Mg3Zn4CdS2Se2Te4 [P1] / DFT-PBEsol / average volume per atom: 26.3 Å³/atom
NiAu4Ag [P4/mmm], (101) surface, 11.1 Å film / DFT-r2SCAN / DOS within ~0.2 eV of EF: 0.647 states/eV per atom
HgZn2SSe2 [I-4m2] / DFT-PBEsol / single-crystal elastic constant C13: 55.48 GPa / single-crystal elastic constant C33: 85.49 GPa / single-crystal elastic constant C44: 31.67 GPa / VRH Poisson's ratio: 0.339 / isotropic aggregate VP: 3.921 km/s / polycrystalline transverse sound velocity: 1.935 km/s
Sc4Pd2AuGa [R-3m], (10-10) surface, 5.4 Å film / DFT-r2SCAN / mean nearest-neighbour distance: 2.680 Å / film thickness (nucleus to nucleus): 4.167 Å / minimum distance between any two atoms: 2.560 Å